Calculated properties

Task: estimate the r2SCAN+rVV10 result for GeO2(110) (rutile, initially clean) following 1:2 O-to-Cl exchange of 2.8 O/nm² (lateral cell area of 1.07 nm²) (remark: sensitive to the slab's thickness).
Answer: vacuum level shift relative to the unmodified surface, referenced to the electrostatic potential deep in the slab 0.03 eV